Calculated properties

[DFT-HSE06] elemental silicon (Si), vacancy–Ga defect pair (V_Si–Ga_Si), in the lowest form on its migration path (remark: the same calculation in r2SCAN missed its lab check): lowest eigenvalue of the elastic dipole tensor in charge state -1, with the Fermi level at the VBM (positive for lattice expansion) = -9.7 eV, second-largest principal value of the elastic dipole tensor Pij at q = -1 with the Fermi level at the valence band edge (positive sign for expansion) = -2.8 eV, largest principal elastic dipole component, q = -1, Fermi level referenced to and set at the VBM (positive sign for lattice dilation) = -2.8 eV
[scalar-relativistic CCSD(T)] an isolated pair of neutral Mg and Ar atoms, lowest electronic state found, head-on collision, by centre-of-mass energy (remark: not checked against measurements): distance of closest approach at 1000 eV = 0.4095 Å, distance of closest approach at 3000 eV = 0.2468 Å
[a collision-limit estimate on ωB97M-V//PBE0-D3(BJ)] gas-phase reaction TeMe → Te + Me (remark: not checked against measurements; spin-orbit coupling is treated only roughly): log10 k∞ (s⁻¹), upper bound, 200 °C = -9.1, log10 k∞ (s⁻¹), upper bound, 300 °C = -4.7, log10 k∞ (s⁻¹), upper bound, 400 °C = -1.7
[binary-encounter-Bethe (BEB) theory on Hartree-Fock orbitals with an ωB97M-V threshold] gaseous PtO(OH), name: hydroxooxoplatinum (remark: not checked against measurements; its ionization threshold is unsure; Hartree-Fock's electronic state may differ from DFT's): electron collisional ionisation rate coefficient in a Maxwellian plasma with kT_e = 2 eV = 1.1e-16 m³/s, electron collisional ionisation rate coefficient in a Maxwellian plasma with kT_e = 3 eV = 1.1e-15 m³/s, electron collisional ionisation rate coefficient in a Maxwellian plasma with kT_e = 5 eV = 8.1e-15 m³/s, electron collisional ionisation rate coefficient in a Maxwellian plasma with kT_e = 10 eV = 4.8e-14 m³/s
[PBEsol on r2SCAN+rVV10 geometries] free-standing (100) slab of polar orthorhombic (Pca21) Hf0.5Zr0.5O2 with 6 cation layers, polar axis c, Hf and Zr in alternate planes, with 1 × (O replaced by 2 Cl) on each face per 26 Å² cell (remark: not checked against measurements): specific surface energy (mean of both faces, relative to the crystal and free HCl and H2O at 0 K) = 1.01 J/m², relative energy (references: monoclinic P21/c bulk, free HCl and free H2O, 0 K) = 324.1 meV per cation, parent bulk phase energy with the monoclinic (P21/c) bulk set to zero = 55.2 meV per cation, substitution energy per O replaced with 2 Cl, relative to the clean slab, with HCl as reactant and H2O as by-product (negative if exothermic) = -0.844 eV, vacuum level of the positively polarized surface relative to the negatively polarized surface = -0.28 eV
[rev-vdW-DF2] elementary step SiHBr* + * → SiH* + Br* on tetragonal WSi2(112) with Si termination: breaking Si-Br bond distance at the TS = 2.40 Å, TS imaginary mode frequency with a frozen slab (absolute value) = 30 cm⁻¹, transition-state net Bader charge of the adsorbate = -0.19 e, ZPE correction to the forward barrier = -0.01 eV
[ωB97X-D3(BJ)] protonolysis reaction TiCl4(g) + CH3OH(g) → Ti(CH3O)Cl3(g) + HCl(g): entropy change of the reaction at 298 K and 1 bar = 4.7 J/(mol K), ZPE correction to ΔH_rxn = -11.0 kJ/mol
[DD-PBE0 on HSE06 geometries] zinc-blende Si0.5Ge0.5 (space group #216), Ge vacancy, an ordered alloy, charge -2, spin 1, about D2d symmetry, nucleus: Ge with 4 Si at 2.40 to 2.41 Å, 6.26 Å from the atom with the most spin, mean of 8 alike (remark: a lower, rearranged state exists; the state is in doubt; the isotropic part lacks core polarization): ⁷³Ge isotropic HF parameter a = -0.91 MHz, ⁷³Ge dipolar hyperfine constant T (A∥ = a_iso + 2T) = -0.19 MHz
[ωB97X-D3(BJ)] abstraction reaction MoBr4 + H → MoBr3 + HBr in the gas phase: charge on Mo in the first product from Hirshfeld population analysis = 0.47 e, H-Br bond length in the second product (bond formed by the reaction) = 1.42 Å, MBO of the newly formed H–Br bond in product 2 = 0.99
[RPBE//rev-vdW-DF2] elementary step *Ti(NH3)F4 → *Ti(NH2)(HF)F3 on the N/Ti-terminated (100) surface of TiN: barrier height from the adsorbed reactant to the transition state = 1.53 eV
[r2SCAN+rVV10] F adsorbed on clean Al(110), coverage 17.8 nm⁻², removal of one surface atom as AlF(g), 0.90 nm² cell (remark: not checked against measurements; a rebuilt layer, which a real surface needn't reach; an upper bound): lowest-energy removal cost among the sites examined, any ligands taken off the surface = 4.12 eV
[DFT-r2SCAN] amorphous In-Ga-Zn-O (In:Ga:Zn = 3:1:1), In atom (bonded to 5 O; 3.67 Å from the defect) at an O vacancy (charge +2; the missing O was bonded to 2 In and 1 Zn; nearest metals In at 2.6 Å, In at 2.6 Å, Zn at 2.9 Å, Ga at 3.1 Å and In at 3.5 Å) (remark: such values missed their lab check, which had only other elements; a learned potential made the glass; includes a lasting rearrangement of the glass): ¹¹⁵In C_Q = 312 MHz, ηQ = 0.59
[a collision-limit estimate on ωB97M(2)//PBE0-D3(BJ)] the gas-phase reaction InCl2 → InCl + Cl (remark: not checked against measurements): log10 k∞ (s⁻¹), upper bound, 200 °C = -4.6, log10 k∞ (s⁻¹), upper bound, 300 °C = -1.1, log10 k∞ (s⁻¹), upper bound, 400 °C = 1.3
[DFT-r2SCAN] α-aluminum(III) oxide (space group #167), Rh interstitial, net spin 0 μB at charge +3 and 1 μB at charge +2, in a metastable form at charge +3: generalised configuration coordinate offset ΔQ between the +3 and +2 charge states = 1.44 amu^½ Å, largest single-atom relaxation between charge states +3 and +2 = 0.18 Å
[PW6B95-D3(BJ)//ωB97X-D3(BJ)] the gas-phase ligand exchange GeCl4 + SiH(CH3)3 → GeHCl3 + SiCl(CH3)3 (remark: not checked against measurements): H(products) − H(reactants) at 298 K = -54.7 kJ/mol
[DFT-r2SCAN] amorphous In-Ga-Zn oxide (In:Ga:Zn = 3:2:1), O atom (bonded to 2 In and 1 Ga; 3.46 Å from the defect) at an O vacancy holding two H (charge 0; as two H on metals; the missing O was bonded to 2 In, 1 Ga and 1 Zn; nearest metals Zn at 1.9 Å, Ga at 2.1 Å, In at 2.5 Å, In at 3.1 Å and In at 3.6 Å) (remark: not checked against measurements; a learned potential made the glass; with the core hole its sign may differ): initial-state ΔBE(O 1s) vs. the O mean in the defect-free film = 0.58 eV, O 1s binding energy shift in the initial-state approximation, relative to the same atom without the defect = 0.05 eV
[r2SCAN+rVV10//rev-vdW-DF2] dissociation of adsorbed CH3C(O)NCH into adsorbed CH3C(O)NC and H on Ru(0001) (remark: not checked against measurements): reaction energy at infinite separation of the adsorbed species = -0.36 eV
[r2SCAN+rVV10 on rescaled PBEsol geometries] copper (Cu) (space group #225), (11 9 -1) free surface, unreconstructed, vicinal to (110) (remark: not checked against measurements): specific surface energy = 2.14 J/m²
[transition-state theory on optB88-vdW//r2SCAN+rVV10] methylated amorphous SiO2 with 2.8 Si-CH3/nm² and 1.4 OH/nm² (model of SiOCH), reaction PhCOOH → C7H5O2* + H* (by O-H scission, opening one of the surface's Si-O bonds; PhCOOH = benzoic acid), 1.45 nm² cell, gas at 10 Pa (remark: r2SCAN+rVV10 missed its lab check on sticking probabilities; one patch of a glass that a learned potential made; the slab may have a lower form; with estimated vibrations): log10 of the surface reaction rate constant relative to the adsorbed state, k in s⁻¹, T = 250 °C = -4.0
[DFT-r2SCAN] La on Si's site in a stack of amorphous SiO2 between Ru(0001) electrodes with 1.1 more O per nm², 2.8 Å from the electrode's outer plane at interface 1, at a site bonded to 4 O, 10.5×10¹³ per cm² (remark: one site in one model; includes another atom's leaving its site; only its sign was checked against measurements): electron Schottky barrier shift (positive if the effective work function rises) = 0.29 eV
[rev-vdW-DF2] elementary step PF2* + * → PF* + F* on tetragonal MoSi2(112) with Si termination (remark: this method missed its lab check): barrier height from the adsorbed reactant to the transition state = 0.65 eV
[B2GP-PLYP-D3(BJ)//ωB97X-D3(BJ)] gas-phase electron-impact dissociative ionization Ru(O2CH)2 + e⁻ → O2CH⁺ (rearranged) + Ru(O2CH) + 2e⁻ (remark: not checked against measurements): thermochemical onset at 0 K = 11.94 eV
[DFT-HSE06] c-boron monoarsenide, P on the As site: only stable charge state = 0.00 e
[DD-PBE0 on HSE06 geometries] hexagonal lanthanum sesquioxide (space group #164), La vacancy, charge 0, spin 1/2, about C1 symmetry, nucleus: O with 1 O at 1.33 Å and 5 La at 2.78 to 2.91 Å, 1.33 Å from the atom with the most spin (remark: a lower, rearranged state exists; the state is in doubt; the sign means little, as η is near 1): ¹⁷O CQ = -13.8 MHz